* Si₃C (Cmcm), neutral point defect Oᵢ, 32-atom cell, C-rich growth conditions: LAK (remark: doubtful: it includes the strain energy of another functional's geometry) ΔE_f -3.0 eV
* Mg₃Pd (P6₃cm), neutral point defect Oᵢ, 24-atom cell, Mg-rich growth conditions: MACE-MPA-0 (machine-learned potential) ΔE_f -3.7 eV
* CdIn4Sb4Se (Cm), neutral Sb vacancy (site 1 of 4), 30-atom cell, from the pure elements: DFT (LDA) (remark: doubtful: it includes the strain energy of another functional's geometry) ΔE_f 2.5 eV
* Zn4SSeTe2 (Pmm2), neutral S vacancy, 32-atom cell, from the pure elements: DFT-HSE06 ΔE_f 3.8 eV
* Ca₃Cu₄ (R3̄), neutral point defect Caᵢ, 28-atom cell, Cu-rich growth conditions: DFT-HSE06 (remark: doubtful: it includes the strain energy of another functional's geometry) ΔE_f 1.8 eV
* In₆NP₃As₂ (Cm), neutral point defect N_P (site 2 of 3), relative to the pure elements, supercell of 36 atoms: r²SCAN+D3(BJ)-ATM ΔE_f 1.3 eV
* Cu₂MoTe₄ (I4̄), neutral point defect Mo_Cu, relative to the pure elements, supercell of 35 atoms: DFT-r2SCAN (remark: doubtful: it includes the strain energy of another functional's geometry) ΔE_f 1.1 eV
* Ta₃Nb₅P₈ (Cm), neutral point defect V_P (site 4 of 8), relative to the pure elements, supercell of 32 atoms: MACE-MPA-0 (machine-learned potential) ΔE_f 3.3 eV
* V₁₀Ge₇ (P3̄1m), neutral point defect Geᵢ, 34-atom cell, V-rich growth conditions: vdW-DF3-opt2 (remark: doubtful: it includes the strain energy of another functional's geometry) ΔE_f 1.6 eV
* Sc₃InGa₂N₆ (Amm2), neutral point defect V_Sc (site 1 of 3), relative to the pure elements, supercell of 24 atoms: MACE-MPA-0 (machine-learned potential) ΔE_f 7.1 eV
* MgHf2Pd9 (P4/mmm), neutral Pd vacancy (site 2 of 4), 24-atom cell, from the pure elements: r²SCAN+SOC (remark: doubtful: it includes the strain energy of another functional's geometry) ΔE_f 2.1 eV
* Ca3Ag2Al9 (C2/m), neutral Ca vacancy (12-fold site), 28-atom cell, from the pure elements: DFT-HSE06 (remark: doubtful: it includes the strain energy of another functional's geometry) ΔE_f 2.7 eV
* Pb₆SeTe₅ (Pmmm), neutral point defect V_Pb (site 1 of 4), relative to the pure elements, supercell of 24 atoms: DFT (LDA) (remark: doubtful: it includes the strain energy of another functional's geometry) ΔE_f 2.5 eV
* Zr₂AgAl (P4/mmm), neutral point defect V_Al, relative to the pure elements, supercell of 32 atoms: DFT-PBEsol ΔE_f 3.0 eV
* Ta₆NbVC₄ (P3m1), neutral point defect Vac_C (site 2 of 4), relative to the pure elements, supercell of 48 atoms: MACE-MPA-0+D3(BJ) (machine-learned potential) ΔE_f 2.8 eV
* PdAu₃ (Pmm2), neutral point defect V_Au (site 3 of 3), 32-atom cell, Pd-rich growth conditions: optPBE-vdW (remark: doubtful: it includes the strain energy of another functional's geometry) ΔE_f 0.5 eV